Calculated properties

Compound, Functional, Remark, Reaction energy at infinite separation of the adsorbed species [eV]
reaction Ti(C6H6)* → Ti(cyclo[CCHCHCHCHCH])* + H* on Si-terminated C49-TiSi2(021) (axes a < c < b), RPBE//rev-vdW-DF2, this method puts whole depositions too far uphill, 0.51
reaction (Cp)* → cyclo[CCHCHCHCH]* + H* on Si-terminated IrSi(011) (axes b < a < c), optB88-vdW//rev-vdW-DF2, not checked against measurements, 0.42
reaction CH3C(CH)C(CH2)CH3* + O* → CH3C(C)C(CH2)CH3* + OH* on the Ru(10-15) surface, rev-vdW-DF2, not checked against measurements, -0.39
reaction Ti(CH3CH(CH3)O)4(NH)* → Ti(CH3CH(CH3)O)3(NH)* + CH3CH(CH3)O* on N/Ti-terminated TiN(100), r2SCAN+rVV10//rev-vdW-DF2, this method puts whole depositions too far uphill, 0.05